Computed values

Calculations on tetragonal RuPt2Ni intermetallic (P4/mmm) (uniaxial strain ∥ [110]: -3.6%, transverse dimensions constant) with PET-OMAD-S (machine-learned potential) yield a strain energy per atom of 30.65 meV atom⁻¹ and an applied uniaxial stress (σ > 0 for tension) of -21.89 GPa. With EAM (force field), we obtain for hexagonal TiAl intermetallic (P-6m2) (+1% biaxial strain parallel to (0001)) a strain energy per atom of 1.959 meV atom⁻¹ and a direction-averaged in-plane stress σip (positive for tension) of 1.853 GPa. With MACE-MPA-0 (machine-learned potential), we obtain for Ca3In2As4 (Pnnm) (+1.5% biaxial strain in the (010) plane) a strain energy per atom of 2.966 meV atom⁻¹ and a direction-averaged in-plane stress σip (positive for tension) of 1.148 GPa. With PET-OMat-S (machine-learned potential), we obtain for monoclinic Fe4PtNi3 intermetallic (C2/m) (-1% biaxial strain parallel to (001)) a strain energy per atom of 2.990 meV atom⁻¹ and a direction-averaged in-plane stress σip (positive for tension) of -4.106 GPa. Calculations on TaNbCr4 (F-43m) (-2% biaxial strain in the (001) plane) with SevenNet-l3i5 (machine-learned potential) yield a strain energy per atom of 8.069 meV atom⁻¹ and a direction-averaged in-plane stress σip (positive for tension) of -4.713 GPa. With DFT-PBE, we obtain for monoclinic SnSi2O6 (C2) (+1% uniaxial strain parallel to [100]) a strain energy per atom of 0.090 meV atom⁻¹ and an applied uniaxial stress (σ > 0 for tension) of 0.412 GPa. Calculations on orthorhombic ordered Si0.5Sn0.5 (Fmmm) (-1.2% biaxial strain parallel to (010)) with PET-OMat-S (machine-learned potential) yield a strain energy per atom of 2.710 meV atom⁻¹ and a direction-averaged in-plane stress σip (positive for tension) of -1.234 GPa. With DFT-PBEsol, we obtain for t-HfO2 (-2% biaxial strain parallel to (001)) (remark: doubtful) a strain energy per atom of 17.76 meV atom⁻¹. Calculations on orthorhombic ZrVW intermetallic (Imma) (+1.2% biaxial strain parallel to (010)) with PET-OMAD-S (machine-learned potential) yield a strain energy per atom of 2.914 meV atom⁻¹ and a direction-averaged in-plane stress σip (positive for tension) of 2.109 GPa. Calculations on AlCu (P4/mmm) (-1.5% uniaxial strain along [110]) with EAM (force field) (remark: doubtful: it relaxed to a cell whose proportions differ from the given one's by over 8%) yield a strain energy per atom of 0.947 meV atom⁻¹ and an applied uniaxial stress (σ > 0 for tension) of -1.580 GPa. Calculations on tetragonal KMgSb (potassium magnesium antimonide) (P4/nmm) (-1.5% biaxial strain parallel to (110)) with DFT (LDA) yield a strain energy per atom of 2.732 meV atom⁻¹ and a direction-averaged in-plane stress σip (positive for tension) of -0.975 GPa. With GFN1-xTB (tight binding), we obtain for Ge3Si (P63mc) (-0.8% biaxial strain in the (0001) plane) a strain energy per atom of 1.486 meV atom⁻¹ and a direction-averaged in-plane stress σip (positive for tension) of -1.266 GPa.